Compound & Case & Functional & Mean Zn 2p3/2 core-electron binding energy (CEBE) neglecting final-state effects [eV] & Span of 2p3/2 core-level energies over all zinc sites without final-state effects [eV] \\
\hline
red zinc diphosphide & element: Zn & r²SCAN, initial state alone & 1020.60 & 0.00 \\